Calculated properties

[r2SCAN meta-GGA] CaMgZnGa2 [I-4m2]: 3d-projected local density of states at the Fermi level per eV per calcium atom = 0.40, 3d-projected local density of states at the Fermi level per eV per zinc atom = 0.015, 4s-projected local density of states at the Fermi level per eV per gallium atom = 0.032, 4p-projected local density of states at the Fermi level per eV per gallium atom = 0.72